DFT results

DFT (r2SCAN) gives Ca3Ag4Zn4 in C2/m a mean Bader basin volume (Ca) of 14.9 Å³, a mean Bader basin volume (Ag) of 27.6 Å³ and a mean Bader basin volume (Zn) of 20.7 Å³.

DFT (r2SCAN) gives the Zr-Rh-Ga compound ZrRh₃Ga₂ in P3̄m1 a mean Bader basin volume (Zr) of 12.1 Å³, a mean Bader basin volume (Rh) of 17.6 Å³ and a mean Bader basin volume (Ga) of 12.2 Å³.

r²SCAN+U gives NaNi₂CoO₆ (sodium nickel cobalt oxide) in C2/m a mean Bader basin volume (Na) of 9.3 Å³, a mean Bader basin volume (Ni) of 6.6 Å³, a mean Bader basin volume (Co) of 7.2 Å³ and a mean Bader basin volume (O) of 13.3 Å³.

DFT (r2SCAN) gives Zr₂TiNi₂Pd₂As₄ in Pm a mean Bader basin volume (Zr) of 13.7 Å³, a mean Bader basin volume (Ti) of 10.5 Å³, a mean Bader basin volume (Ni) of 13.1 Å³, a mean Bader basin volume (Pd) of 18.8 Å³ and a mean Bader basin volume (As) of 20.8 Å³.